isolated slab with 8 metal-atom layers built from bulk P21/c Hf0.5Zr0.5O2 in the (-101) orientation, Hf and Zr planes interleaved one by one, 1×2 periodic cell, both faces bare | r²SCAN on r²SCAN+rVV10 geometries (remark: not checked against measurements) | γ_surf (mean of both faces) 1.53 J/m2 | relative energy with the bulk monoclinic (P21/c) phase set to zero 417.5 meV per cation | unsigned vacuum potential jump ΔV_vac between opposite faces 0.00 eV
a free-standing (101) film of 6 cation layers cut from polar orthorhombic (Pca21) HfO2, polar axis c, with 1 × (F⁻ added on the positive face and O replaced by F on the negative face) per 36 Å² cell | r²SCAN on r²SCAN+rVV10 geometries (remark: not checked against measurements) | γ_surf (mean of both faces, relative to the crystal and free HF and H2O at 0 K) 1.12 J/m2 | E_form referenced to monoclinic P21/c bulk and free molecular HF and H2O at 0 K 486.4 meV per cation | E(parent bulk) − E(monoclinic P21/c bulk) 61.7 meV per cation | reaction energy per pair of surface charges added to the bare film, consuming HF and releasing H2O (negative = favorable) -4.369 eV | ΔE_vac (P+ surface minus P− surface) -0.41 eV
substrate-free ZrO2 film with a thickness of 12 cation layers, cut parallel to the (101) plane of the polar Pca21 crystal, polar axis [001], adsorbed species: OH⁻ (positive face) and H⁺ (negative face), 1 each per 37 Å² | r²SCAN+rVV10 (remark: not checked against measurements) | γ_surf (mean of both faces, relative to the crystal and free H2O at 0 K) 1.40 J/m2 | ΔE vs. bulk m-phase (P21/c) and free H2O at 0 K 304.6 meV per cation | E(parent bulk) − E(monoclinic P21/c bulk) 34.8 meV per cation